crystal; system; functional; remark; Bader charge of the attacked Zn [e]; Bader charge of the leaving O [e]; Bader charge of the molecule's O [e]; Bader charge of the transferred H [e]
a-Zn2SiO4; reaction Zn-O + H2O → Zn-OH + H-O of one molecule with one Zn-O bond, at one 1.9 Å bond picked as typical, with the attacked Zn bonded to 4 O, and the leaving O to 1 Si and 2 Zn at angles of 113° and 119° to the bond, at the transition state; r2SCAN+rVV10; "a learned potential made the glass; other bonds change too; the attacked bond doesn't fully break; a higher saddle may lie on the way"; 1.35; -1.39; -1.28; 0.59